Simulation summary

| crystal | space group | method | remark | density of states N(E) averaged over approximately EF ± 0.2 eV [states/eV per atom] |
|---|---|---|---|---|
| Sr2AlBiO6 | P4/mmm | LAK | doubtful | 0.032 |